DFT results

| compound | system | theory | remark | workfunction [eV] |
|---|---|---|---|---|
| ZrTe2 (zirconium ditelluride) | two-dimensional crystal | DFT (PBE) | - | 4.9 |
| TiSe2 (titanium diselenide) | two-dimensional crystal | r2SCAN+SOC | doubtful | 5.4 |